Calculated properties

r2SCAN gives NaCu5S3 in C2/c a formation energy from the elements of -0.43 eV/atom. r2SCAN+U predicts that W12MnY11O48 in P2/m has a formation energy from the elements of -2.84 eV/atom. r2SCAN+U predicts that TiCrO3 in P-1 has a formation energy from the elements of -2.75 eV/atom. r2SCAN gives Sn5Zn12Si7N24 in P1 a formation energy from the elements of -0.58 eV/atom. r2SCAN predicts that In2C3N6 in Im-3 has a formation energy from the elements of 0.02 eV/atom. r2SCAN gives Ga2Zn3IrNi6 in Pmmm a formation energy from the elements of -0.28 eV/atom. r2SCAN predicts that Hg2Sc5B8 in Immm has a formation energy from the elements of -0.72 eV/atom. r2SCAN gives Al3Ga4Zn3Ge3N13 in P6_3 a formation energy from the elements of -0.70 eV/atom. r2SCAN predicts that SmBa2TlO5 in Pnma has a formation energy from the elements of -2.54 eV/atom. r2SCAN+rVV10 gives Al2Li3H9 in P6_3/m a formation energy from the elements of -0.18 eV/atom. r2SCAN+D4 predicts that Hg3Ra5Sb in P2_1/c has a formation energy from the elements of -0.61 eV/atom. r2SCAN predicts that Ag4Pd5Y in Cmmm has a formation energy from the elements of -0.39 eV/atom.